First-principles data

Nb2MoSe2Te4 in P3m1, no. 156, P at the Se position (PSe) (site 1 of 2), site fraction 1/8 by r2SCAN+rVV10 => lattice constant a 3.544 Å, lattice constant c 21.12 Å, mean distance from the doped site to its 3 nearest neighbours 2.457 Å, change in volume per atom -0.670 %
In7P2Sb5 in P1, no. 1, neutral missing Sb atom (VSb) (site 4 of 5), 28-atom cell, μi = μi(pure element) by DFT-PBEsol => formation energy 2.03 eV
NaAuC2 (sodium gold carbide) in P4/mmm, no. 123, (110) facet, film 13.1 angstroms in thickness by TASK => ionization energy 5.46 eV
LaAuS2 (lanthanum gold sulfide) in C2/m, no. 12, Pr at the La position (PrLa), site fraction 1/9 by DFT-HSE06 (remark: 4f levels left out) => calculated widest gap near the Fermi level 2.468 eV, calculated gap between filled and empty levels 2.468 eV